DFT results

We ran transition-state theory on r2SCAN+rVV10 (no better than guessing on published processes) on the initial uptake of MoCl5 after the inhibitor butanethiol (100 Pa; a full layer wherever it stays) on wurtzite CoO(0001) with 5.7 bridging OH per nm² (a model of cobalt's native oxide) versus amorphous SiO2 with 4.1 OH per nm² (precursor partial pressure 10 Pa) (remark: this method missed its lab check on sticking probabilities; first steps on ideal surfaces, not a film's selectivity; one patch of a glass that a learned potential made; the limits are for a further step that takes 1 s or no time; the slab has a lower form; this approach missed its lab check on selectivity; uptake on SiO2 may be too low; uptake on oxidised Co is rough) and found that its lower limit of log10 of the uptake rate on oxidised Co over that on SiO2 at 250 °C is -17.4, its lower limit of log10 of the uptake rate on oxidised Co over that on SiO2 at 400 °C is -13.5, its lower limit of log10 of the uptake rate on oxidised Co over that on SiO2 at 550 °C is -12.5, its upper estimate of the log10 relative uptake rate, surface-oxidized Co versus SiO2, at 250 °C is -14.3, its upper estimate of the log10 relative uptake rate, surface-oxidized Co versus SiO2, at 400 °C is -11.1 and its upper estimate of the log10 relative uptake rate, surface-oxidized Co versus SiO2, at 550 °C is -9.0.